Relaxed structures from a DFT study of Cu substituting for Si at the coincidence interface of tetragonal MoSi2(110) with O-terminated α-quartz SiO2(0001)

They can include metastable forms and reference structures, such as a clean host or a free molecule. Learned potentials proposed many of the starting structures, and made any amorphous part.

A periodic cell (CuMo47O84Si128), relaxed in r2SCAN with the first 48 atoms held:
260
Lattice="13.5521 0 0 6.7438 11.755 0 -0.2335 0.089 22.9267" pbc="T T T"
Si 16.516 5.208 0.252
Si 14.206 8.975 0.281
Si 16.353 10.419 0.336
Si 7.395 2.476 0.444
Si 11.933 5.32 0.374
Si 7.378 5.059 0.493
Si 9.69 6.48 0.521
Si 7.354 10.395 0.459
Si 11.919 10.469 0.474
Mo 9.691 11.632 0.635
Si 2.939 2.711 0.666
Mo 9.672 3.852 0.741
Mo 14.16 3.919 0.703
Mo 7.372 7.801 0.739
Mo 16.52 7.82 0.676
Mo 18.681 11.581 0.721
Si 5.207 1.284 0.845
Mo 5.17 3.839 0.82
Si 14.221 6.475 0.783
Mo 11.906 7.844 0.814
Mo 14.148 11.671 0.774
Si 9.551 1.259 0.918
Si 5.196 6.381 0.853
Si 9.777 9.135 0.862
Si 18.684 9.075 0.961
Si 13.561 1.619 1.105
Si 11.735 5.017 20.385
Si 16.52 6.663 20.63
Si 7.005 3.799 20.745
Si 12.997 10.16 20.708
Si 10.858 0.272 20.845
Si 2.146 1.629 20.866
O 11.549 3.495 20.899
Si 7.978 8.313 20.953
O 2.802 5.294 21.49
O 13.618 8.91 21.526
O 2.365 0.235 21.636
O 16.378 7.924 21.607
O 7.434 2.557 21.688
O 6.739 5.064 21.739
O 11.591 6.006 21.662
O 17.234 10.795 21.851
O 12.468 11.173 21.883
O 11.331 1.356 22
O 8.478 7.139 22.009
O 7.2 9.367 21.969
O 1.94 2.75 22.056
Si 11.523 3.014 22.494
Si 4.03 0.564 2.943
Mo 1.8 1.886 2.882
Si 8.574 3.204 2.914
Si 13.047 3.305 2.929
Si 6.303 4.481 2.93
Si 10.806 4.501 2.857
Si 15.311 4.529 2.897
Mo 8.555 5.827 2.937
Si 10.819 7.13 2.939
Si 15.355 7.148 2.921
Si 8.514 8.411 2.934
Si 13.061 8.454 2.914
Si 8.551 11.037 2.89
Si 13.072 11.022 2.908
Si 17.548 11.035 2.891
Si 8.535 0.554 3.01
Mo 6.29 1.892 3.011
Mo 10.834 1.873 2.987
Si 4.049 3.229 2.965
Mo 4.036 5.83 3.009
Mo 13.073 5.84 2.957
Si 6.31 7.115 2.976
Si 17.536 8.422 3.019
Mo 6.297 9.728 3.012
Mo 10.787 9.745 3.016
Mo 15.326 9.729 3.005
Si 13.072 0.474 3.065
Si 5.189 1.246 5.188
Si 0.668 1.257 5.211
Si 9.711 1.255 5.218
Si 2.895 2.548 5.191
Si 7.437 2.549 5.238
Si 11.936 2.556 5.235
Mo 14.204 3.847 5.189
Mo 5.164 3.861 5.226
Mo 9.689 3.858 5.206
Si 2.9 5.17 5.229
Si 7.44 5.162 5.196
Si 11.94 5.165 5.206
Si 9.663 6.449 5.178
Si 5.148 6.462 5.213
Si 14.179 6.466 5.179
Mo 7.419 7.767 5.228
Mo 11.935 7.766 5.211
Mo 16.451 7.767 5.243
Si 5.163 9.085 5.237
Si 9.677 9.081 5.198
Si 14.202 9.092 5.193
Si 7.408 10.367 5.242
Si 11.929 10.381 5.221
Si 16.432 10.378 5.216
Mo 9.648 11.71 5.2
Mo 14.182 11.696 5.239
Mo 18.7 11.69 5.231
Si 4.035 0.575 7.423
Mo 10.822 1.932 7.44
Si 10.805 7.109 7.438
Si 15.322 7.143 7.445
Mo 10.788 9.721 7.444
Si 8.578 0.612 7.538
Si 13.053 0.602 7.467
Mo 1.775 1.901 7.451
Mo 6.292 1.899 7.466
Si 4.048 3.215 7.47
Si 8.589 3.203 7.537
Si 13.051 3.188 7.527
Si 6.291 4.499 7.486
Si 10.807 4.481 7.535
Si 15.322 4.496 7.517
Mo 4.017 5.825 7.482
Mo 8.548 5.797 7.474
Mo 13.081 5.803 7.474
Si 6.288 7.124 7.49
Si 8.546 8.408 7.48
Si 13.059 8.429 7.473
Si 17.611 8.474 7.537
Mo 6.281 9.714 7.478
Mo 15.312 9.738 7.476
Si 8.519 11.02 7.473
Si 13.045 11.038 7.491
Si 17.572 11.064 7.509
Si 5.119 1.266 9.649
Mo 5.14 3.854 9.632
Mo 18.735 11.636 9.643
Mo 9.591 11.655 9.639
Si 0.594 1.208 9.655
Si 2.911 2.424 9.655
Si 7.419 2.534 9.72
Si 7.427 5.103 9.723
Si 12.011 5.096 9.735
Si 9.719 6.443 9.677
Si 5.144 6.507 9.715
Si 14.197 6.458 9.685
Mo 7.454 7.725 9.714
Mo 11.962 7.734 9.65
Mo 16.44 7.868 9.694
Si 9.741 9.035 9.722
Si 11.846 10.366 9.747
Si 16.403 10.54 9.734
Mo 14.055 11.697 9.704
Mo 14.269 3.786 9.782
Mo 9.704 3.922 9.822
Si 2.956 5.294 9.786
Si 14.185 9.143 9.762
Si 7.388 10.316 9.751
Cu 9.748 1.228 9.908
Mo 5.138 9.156 10.258
Mo 12.137 2.56 10.787
Si 2.209 4.045 11.784
Si 6.745 0.542 11.937
O 9.964 3.708 11.905
Si 7.621 6.735 11.911
Si 16.645 8.734 11.926
Si 8.954 11.361 11.907
Si 12.311 7.581 11.974
O 3.609 3.284 12.307
O 18.258 8.815 12.527
O 5.436 1.307 12.561
O 12.542 1.983 12.582
O 0.886 0.051 12.75
O 8.738 5.905 12.759
O 13.612 6.981 12.751
O 9.624 10.202 12.813
O 6.307 6.678 12.914
O 15.782 9.651 12.937
O 15.342 4.944 13.086
O 7.683 0.242 13.232
Si 9.405 4.473 13.218
O 11.36 8.13 13.17
Si 4.525 2.411 13.338
Si 13.412 1.025 13.56
Si 5.543 7.911 13.632
Si 14.371 6.021 13.813
Si 10.469 9.302 13.835
O 8.234 3.639 14.025
Si 15.243 10.794 13.95
O 5.556 3.382 14.109
O 10.62 4.83 14.242
O 3.49 1.62 14.302
O 6.687 8.835 14.311
O 12.383 0.128 14.438
O 14.379 1.871 14.562
O 4.436 7.344 14.646
O 11.504 10.305 14.565
O 13.239 5.252 14.656
O 15.332 6.955 14.726
O 16.502 11.44 14.689
O 9.379 8.569 14.764
O 14.186 10.079 14.933
Si 6.918 3.562 14.983
Si 2.252 1.854 15.336
Si 11.775 5.113 15.338
Si 7.899 8.721 15.396
Si 17.881 11.757 15.459
Si 16.694 7.101 15.593
Si 12.732 10.252 15.621
O 6.739 4.945 15.803
O 7.014 2.312 16.018
O 2.443 3.301 16.001
O 11.45 6.493 16.136
O 10.911 1.395 16.235
O 7.647 7.404 16.261
O 7.889 10.059 16.275
O 2.325 0.67 16.433
O 11.886 3.868 16.361
O 3.389 5.744 16.421
O 12.689 11.643 16.423
O 12.506 8.954 16.525
O 18.154 10.532 16.487
O 16.552 8.391 16.556
Si 7.279 5.985 16.911
Si 6.569 1.205 17.118
Si 2.716 4.441 17.105
Si 11.324 2.613 17.206
Si 11.966 7.596 17.204
Si 8.502 11.161 17.274
Si 17.355 9.49 17.445
O 8.631 5.368 17.54
O 14.838 4.859 17.731
O 7.919 0.758 17.903
O 10.004 3.115 18
O 6.109 6.285 17.985
O 13.239 7.004 17.991
O 5.402 1.779 18.085
O 10.722 8.047 18.148
O 12.483 2.067 18.199
O 3.751 3.872 18.194
O 9.702 10.522 18.161
O 7.262 11.647 18.175
O 4.909 8.707 18.339
O 16.256 10.337 18.291
Si 9.354 4.45 18.651
Si 14.175 5.932 18.749
Si 5.559 7.386 19.044
Si 15.339 11.499 18.967
Si 13.248 0.942 19.074
Si 4.541 2.76 19.055
Si 10.351 9.334 19.067
O 10.562 5.315 19.304
O 15.38 6.71 19.473
O 8.218 4.053 19.717
O 13.213 5.127 19.756
O 11.719 9.809 19.775
O 14.137 10.838 19.801
O 9.572 0.618 19.94
O 3.435 1.949 19.924
O 4.433 6.671 19.929
O 6.861 7.817 19.916
O 18.895 11.817 19.901
O 0.763 1.679 20.03
O 5.607 3.507 19.999
O 9.247 8.907 20.177

A periodic cell (CuMo47O84Si128), relaxed in r2SCAN with the first 48 atoms held:
260
Lattice="13.5521 0 0 6.7438 11.755 0 -0.2335 0.089 22.9267" pbc="T T T"
Si 16.516 5.208 0.252
Si 14.206 8.975 0.281
Si 16.353 10.419 0.336
Si 7.395 2.476 0.444
Si 11.933 5.32 0.374
Si 7.378 5.059 0.493
Si 9.69 6.48 0.521
Si 7.354 10.395 0.459
Si 11.919 10.469 0.474
Mo 9.691 11.632 0.635
Si 2.939 2.711 0.666
Mo 9.672 3.852 0.741
Mo 14.16 3.919 0.703
Mo 7.372 7.801 0.739
Mo 16.52 7.82 0.676
Mo 18.681 11.581 0.721
Si 5.207 1.284 0.845
Mo 5.17 3.839 0.82
Si 14.221 6.475 0.783
Mo 11.906 7.844 0.814
Mo 14.148 11.671 0.774
Si 9.551 1.259 0.918
Si 5.196 6.381 0.853
Si 9.777 9.135 0.862
Si 18.684 9.075 0.961
Si 13.561 1.619 1.105
Si 11.735 5.017 20.385
Si 16.52 6.663 20.63
Si 7.005 3.799 20.745
Si 12.997 10.16 20.708
Si 10.858 0.272 20.845
Si 2.146 1.629 20.866
O 11.549 3.495 20.899
Si 7.978 8.313 20.953
O 2.802 5.294 21.49
O 13.618 8.91 21.526
O 2.365 0.235 21.636
O 16.378 7.924 21.607
O 7.434 2.557 21.688
O 6.739 5.064 21.739
O 11.591 6.006 21.662
O 17.234 10.795 21.851
O 12.468 11.173 21.883
O 11.331 1.356 22
O 8.478 7.139 22.009
O 7.2 9.367 21.969
O 1.94 2.75 22.056
Si 11.523 3.014 22.494
Si 4.04 0.551 2.95
Mo 1.811 1.872 2.894
Si 8.588 3.192 2.912
Si 13.064 3.293 2.935
Si 6.313 4.468 2.928
Si 10.819 4.488 2.856
Si 15.322 4.515 2.901
Mo 8.566 5.816 2.938
Si 10.833 7.119 2.939
Si 15.368 7.135 2.924
Si 8.525 8.399 2.936
Si 13.074 8.441 2.914
Si 8.562 11.025 2.901
Si 13.083 11.008 2.904
Si 17.565 11.023 2.896
Si 8.547 0.539 3.008
Mo 6.3 1.879 3.014
Mo 10.851 1.857 2.989
Si 4.058 3.215 2.969
Mo 4.048 5.817 3.014
Mo 13.088 5.827 2.964
Si 6.322 7.105 2.977
Si 17.549 8.409 3.024
Mo 6.308 9.717 3.021
Mo 10.799 9.734 3.021
Mo 15.342 9.717 3.01
Si 13.088 0.463 3.075
Si 0.694 1.229 5.238
Si 5.206 1.221 5.198
Si 9.742 1.234 5.211
Si 2.914 2.519 5.204
Si 7.456 2.527 5.224
Si 11.967 2.531 5.227
Mo 5.183 3.835 5.232
Mo 9.715 3.833 5.207
Mo 14.227 3.816 5.211
Si 2.919 5.146 5.232
Si 7.462 5.14 5.19
Si 11.964 5.142 5.211
Si 5.166 6.441 5.21
Si 9.683 6.425 5.175
Si 14.201 6.442 5.185
Mo 7.44 7.745 5.237
Mo 11.959 7.744 5.216
Si 5.191 9.064 5.247
Si 9.701 9.06 5.201
Si 14.227 9.07 5.194
Si 11.951 10.356 5.224
Si 16.458 10.355 5.22
Mo 9.67 11.688 5.227
Mo 14.205 11.673 5.238
Mo 16.471 7.75 5.254
Si 7.435 10.347 5.267
Mo 18.731 11.67 5.259
Si 10.835 7.069 7.438
Mo 10.83 9.68 7.448
Si 4.053 0.523 7.471
Si 8.605 0.579 7.473
Si 13.104 0.571 7.53
Mo 1.809 1.847 7.513
Mo 6.335 1.864 7.468
Mo 10.845 1.89 7.472
Si 4.076 3.176 7.473
Si 8.61 3.178 7.504
Si 10.844 4.448 7.53
Si 6.318 4.468 7.479
Si 15.346 4.462 7.526
Mo 4.046 5.793 7.471
Mo 8.581 5.756 7.471
Mo 13.108 5.772 7.481
Si 6.311 7.082 7.489
Si 15.355 7.104 7.456
Si 8.576 8.361 7.478
Si 13.095 8.393 7.47
Mo 6.318 9.68 7.513
Mo 15.349 9.718 7.497
Si 8.576 10.992 7.543
Si 13.094 11.02 7.491
Si 17.628 11.016 7.524
Si 13.094 3.161 7.556
Si 17.64 8.427 7.553
Si 5.168 1.218 9.628
Mo 5.175 3.823 9.617
Mo 11.982 7.707 9.646
Si 9.845 1.248 9.741
Si 2.962 2.405 9.697
Si 7.406 2.539 9.729
Si 7.48 5.071 9.725
Si 2.991 5.195 9.745
Si 5.158 6.423 9.741
Si 9.734 6.397 9.686
Si 14.205 6.428 9.72
Mo 7.458 7.653 9.711
Mo 16.471 7.804 9.718
Si 9.748 8.944 9.702
Si 11.963 10.28 9.681
Mo 9.754 11.531 9.734
Mo 18.751 11.648 9.694
Mo 14.16 11.71 9.7
Si 0.652 1.246 9.812
Mo 9.749 3.827 9.803
Mo 14.326 3.801 9.805
Si 12.063 5.045 9.751
Si 14.231 9.111 9.768
Si 7.433 10.193 9.76
Si 16.454 10.459 9.752
Mo 5.144 9.072 10.267
Mo 11.988 2.486 10.801
Cu 8.013 11.525 11.552
Si 6.727 0.628 11.906
O 9.941 3.711 11.932
Si 15.527 3.966 11.935
Si 16.586 8.778 11.934
Si 7.582 6.791 11.96
Si 12.2 7.694 12.005
O 9.839 10.675 12.133
O 3.437 3.296 12.38
O 5.39 1.4 12.487
O 18.205 8.883 12.497
O 12.428 2.053 12.587
O 8.662 5.882 12.749
O 13.391 7.035 12.897
O 15.751 9.739 12.927
O 6.312 6.836 13.001
O 11.222 8.462 13.02
O 15.21 5.032 13.121
O 7.001 11.486 13.067
O 7.666 0.358 13.203
Si 9.339 4.458 13.221
Si 4.453 2.437 13.35
Si 10.253 9.755 13.378
Si 13.17 1.036 13.67
Si 5.395 7.987 13.675
Si 14.204 6.05 13.899
Si 15.081 10.825 13.935
O 8.163 3.61 14.003
O 5.489 3.435 14.089
O 8.968 9.05 14.115
O 10.509 4.849 14.277
O 3.479 1.642 14.353
O 14.334 1.895 14.468
O 4.184 7.319 14.489
O 11.194 10.53 14.481
O 6.337 8.928 14.562
O 12.005 0.584 14.699
O 13.127 5.176 14.702
O 13.869 10.066 14.667
O 15.138 6.962 14.856
O 16.224 11.391 14.894
Si 6.857 3.556 14.976
Si 7.819 8.809 15.224
Si 2.168 1.822 15.304
Si 11.668 5.015 15.384
Si 12.462 10.273 15.458
Si 16.58 7.062 15.594
Si 17.591 11.807 15.648
O 6.751 4.924 15.832
O 7.899 7.322 15.872
O 6.914 2.266 15.966
O 2.328 3.234 16.062
O 11.746 3.673 16.281
O 3.362 5.669 16.33
O 11.382 6.35 16.265
O 12.264 8.899 16.275
O 2.224 0.598 16.357
O 7.951 9.896 16.39
O 12.621 11.578 16.402
O 18.063 10.506 16.491
O 10.497 1.274 16.635
O 16.551 8.306 16.622
Si 7.347 6.097 16.776
Si 6.478 1.163 17.08
Si 2.66 4.421 17.091
Si 11.903 7.599 17.16
Si 11.189 2.56 17.311
Si 8.482 11.121 17.278
Si 17.29 9.477 17.475
O 8.622 5.499 17.571
O 14.805 4.946 17.693
O 6.159 6.585 17.777
O 7.817 0.766 17.915
O 5.311 1.766 18.034
O 13.242 7.131 17.953
O 9.975 3.228 18.127
O 10.699 8.083 18.139
O 12.438 2.045 18.216
O 3.697 3.889 18.206
O 9.707 10.586 18.207
O 7.23 11.621 18.162
O 16.151 10.329 18.259
O 4.845 8.806 18.448
Si 9.324 4.584 18.691
Si 14.145 6.016 18.715
Si 4.518 2.767 19.035
Si 5.548 7.451 19.015
Si 15.3 11.524 18.952
Si 13.239 0.925 19.07
Si 10.343 9.361 19.069
O 10.537 5.413 19.366
O 15.351 6.738 19.498
O 8.195 4.156 19.744
O 13.175 5.173 19.692
O 11.72 9.807 19.781
O 14.135 10.867 19.838
O 9.583 0.612 19.913
O 3.439 1.962 19.942
O 4.422 6.654 19.858
O 6.842 7.802 19.939
O 18.907 11.803 19.927
O 0.77 1.666 20.014
O 5.627 3.489 19.958
O 9.238 8.917 20.177

A slab (CuMo47O84Si128, net moment 1.7 μB), relaxed in r2SCAN with the first 48 atoms held:
260
Lattice="13.5521 0 0 6.7438 11.755 0 0 0 35.76" pbc="T T F"
Si 11.735 5.017 15.068
Si 16.52 6.663 15.313
Si 7.005 3.799 15.428
Si 12.997 10.16 15.391
Si 10.858 0.272 15.528
Si 2.146 1.629 15.549
O 11.549 3.495 15.582
Si 7.978 8.313 15.636
O 16.354 5.294 16.173
O 13.618 8.91 16.209
O 2.365 0.235 16.319
O 11.591 6.006 16.345
O 16.378 7.924 16.29
O 7.434 2.557 16.372
O 6.739 5.064 16.422
O 17.234 10.795 16.534
O 12.468 11.173 16.567
O 11.331 1.356 16.683
O 1.94 2.75 16.739
O 8.478 7.139 16.692
O 7.2 9.367 16.652
Si 11.523 3.014 17.177
Si 16.282 5.297 17.862
Si 13.972 9.064 17.891
Si 16.12 10.508 17.946
Si 11.7 5.409 17.984
Si 7.162 2.565 18.054
Si 7.144 5.148 18.103
Si 9.457 6.569 18.131
Si 7.121 10.484 18.069
Si 11.685 10.558 18.084
Mo 9.457 11.721 18.245
Si 2.705 2.8 18.276
Mo 13.926 4.008 18.313
Mo 7.139 7.89 18.349
Mo 16.287 7.909 18.286
Mo 18.447 11.67 18.331
Mo 7.171 0.005 18.384
Mo 4.936 3.928 18.43
Mo 9.439 3.941 18.351
Si 13.987 6.564 18.393
Mo 11.673 7.933 18.424
Si 9.317 1.348 18.528
Si 4.974 1.372 18.454
Si 4.962 6.47 18.463
Si 9.544 9.224 18.472
Si 18.451 9.164 18.571
Si 13.327 1.708 18.715
O 4.014 2.944 6.504
O 4.981 1.687 6.686
O 5.431 7.736 6.849
O 13.78 0.622 6.863
O 8.922 5.309 6.886
O 11.013 8.505 6.965
O 15.117 11.377 7.111
O 15.076 5.352 7.189
O 7.631 11.169 7.711
Si 4.434 2.48 7.995
O 8.369 6.204 8.111
O 17.597 9.545 8.066
O 11.453 7.615 8.235
O 15.636 4.369 8.335
Si 5.095 8.264 8.332
Si 9.089 4.777 8.404
O 16.237 9.176 8.428
Si 13.549 0.546 8.461
Si 10.581 8.976 8.452
Si 15.379 10.636 8.485
Si 14.604 5.573 8.723
O 5.472 3.343 8.866
O 3.421 1.702 8.968
O 8.165 3.587 8.969
O 9.079 8.891 8.962
O 12.124 0.211 9.081
O 10.519 4.705 9.112
O 6.399 8.836 9.105
O 13.124 5.209 9.181
O 11.348 10.197 9.181
O 4.348 7.21 9.313
O 14.045 10.126 9.267
O 14.311 1.579 9.434
O 16.23 11.61 9.482
O 15.198 6.771 9.617
Si 6.769 3.549 9.797
Si 7.784 8.755 9.907
Si 11.771 5.092 10.047
Si 2.242 1.773 10.06
Si 12.689 10.222 10.106
Si 10.927 0.047 10.151
Si 16.659 7.015 10.311
O 6.63 4.962 10.568
O 7.832 7.365 10.734
O 6.848 2.33 10.849
O 2.3 3.212 10.776
O 11.479 6.484 10.826
O 7.869 10.002 10.945
O 10.856 1.419 10.998
O 12.668 11.584 10.986
O 2.453 0.58 11.14
O 11.973 3.879 11.107
O 3.409 5.649 11.138
O 12.581 8.939 11.088
O 18.001 10.539 11.129
O 16.551 8.274 11.332
Si 7.287 6.075 11.529
Si 6.498 1.09 11.808
Si 2.72 4.364 11.816
Si 12.041 7.622 11.831
Si 11.324 2.64 11.919
Si 8.499 11.107 11.929
Si 17.297 9.472 12.123
O 8.593 5.431 12.247
O 14.878 4.825 12.499
O 7.881 0.684 12.564
O 6.131 6.502 12.574
O 13.292 7.014 12.645
O 10 3.186 12.686
O 3.797 3.756 12.845
O 10.803 8.072 12.795
O 7.249 11.663 12.801
O 5.36 1.56 12.874
O 12.45 2.076 12.945
O 9.648 10.47 12.884
O 16.196 10.281 13.004
O 18.443 8.82 13.082
Si 9.336 4.508 13.334
Si 14.186 5.939 13.437
Si 15.328 11.48 13.646
Si 13.247 0.926 13.744
Si 4.567 2.67 13.743
Si 5.538 7.473 13.715
Si 10.364 9.306 13.743
O 10.549 5.351 14.017
O 15.357 6.734 14.196
O 8.23 4.088 14.431
O 13.206 5.15 14.446
O 11.713 9.813 14.477
O 14.146 10.862 14.54
O 12.171 0.048 14.615
O 9.581 0.608 14.608
O 4.425 6.691 14.582
O 6.83 7.838 14.638
O 14.325 1.653 14.709
O 3.458 1.943 14.671
O 5.636 3.469 14.653
O 9.279 8.84 14.87
Mo 1.567 1.973 20.506
Si 8.338 3.292 20.515
Si 12.813 3.396 20.531
Si 6.067 4.567 20.544
Si 10.571 4.592 20.46
Si 15.078 4.618 20.503
Si 10.584 7.221 20.543
Si 15.121 7.236 20.526
Si 8.279 8.5 20.544
Si 12.829 8.548 20.522
Si 8.317 11.128 20.5
Si 12.837 11.112 20.514
Si 17.316 11.126 20.497
Si 8.297 0.642 20.617
Si 3.798 0.655 20.555
Mo 6.055 1.976 20.63
Mo 10.599 1.962 20.602
Si 3.817 3.318 20.577
Mo 3.803 5.921 20.623
Mo 8.318 5.916 20.557
Mo 12.838 5.935 20.572
Si 6.077 7.204 20.585
Si 17.302 8.511 20.628
Mo 6.064 9.819 20.625
Mo 10.554 9.837 20.636
Mo 15.093 9.821 20.624
Si 12.836 0.567 20.677
Mo 2.674 0.045 22.833
Si 4.951 1.337 22.813
Si 9.479 1.344 22.801
Si 13.992 1.352 22.819
Si 2.668 2.642 22.804
Si 7.191 2.633 22.843
Si 11.707 2.643 22.841
Mo 4.933 3.942 22.849
Mo 9.457 3.939 22.82
Mo 13.968 3.94 22.8
Si 7.201 5.254 22.809
Si 11.71 5.264 22.802
Si 16.224 5.256 22.837
Si 4.917 6.545 22.819
Si 9.427 6.545 22.783
Si 13.949 6.564 22.785
Mo 11.697 7.869 22.825
Si 9.44 9.173 22.809
Si 13.967 9.184 22.801
Si 18.486 9.171 22.837
Si 7.178 10.461 22.845
Si 11.701 10.482 22.84
Si 16.201 10.469 22.812
Mo 7.208 0.033 22.87
Mo 11.725 0.027 22.854
Mo 7.177 7.864 22.851
Mo 16.219 7.864 22.863
Si 3.791 0.658 25.072
Si 8.325 0.693 25.137
Si 12.84 0.685 25.09
Mo 1.562 1.989 25.064
Mo 6.054 1.982 25.12
Mo 10.608 1.999 25.125
Si 3.817 3.296 25.144
Si 8.334 3.309 25.072
Si 12.827 3.311 25.143
Si 6.043 4.574 25.109
Si 10.568 4.605 25.072
Si 15.088 4.606 25.084
Mo 3.79 5.889 25.087
Mo 8.315 5.896 25.072
Mo 12.847 5.915 25.062
Si 6.048 7.193 25.121
Si 10.579 7.222 25.064
Si 15.094 7.243 25.072
Si 8.309 8.482 25.091
Si 12.816 8.526 25.069
Si 17.366 8.523 25.109
Mo 6.031 9.816 25.114
Mo 10.555 9.828 25.065
Mo 15.085 9.843 25.1
Si 8.298 11.117 25.093
Si 12.831 11.146 25.147
Si 17.355 11.132 25.096
Si 13.958 1.495 27.23
Mo 11.706 7.877 27.209
Mo 7.219 0.07 27.347
Mo 11.778 0.053 27.334
Si 4.887 1.174 27.344
Si 2.688 2.457 27.336
Si 7.245 2.669 27.299
Mo 9.484 3.974 27.257
Mo 14.001 3.989 27.279
Si 7.145 5.189 27.328
Si 11.685 5.294 27.302
Si 16.209 5.484 27.343
Mo 7.155 7.764 27.273
Mo 16.242 7.999 27.268
Si 9.488 9.123 27.338
Si 13.9 9.249 27.334
Si 7.221 10.221 27.338
Si 16.224 10.656 27.312
Mo 9.333 11.716 27.278
Mo 4.916 3.87 27.401
Si 4.907 6.533 27.42
Si 9.507 6.597 27.354
Si 13.928 6.643 27.352
Si 11.603 10.42 27.372
Si 9.515 1.4 27.487
Mo 11.705 2.688 27.63
Mo 18.428 9.175 27.611
Si 0.356 0.055 29.061
Si 2.569 3.963 29.051
Si 5.985 2.098 29.183
Cu 13.034 5.374 29.168
Si 8.331 5.873 29.219
Si 15.41 9.476 29.225
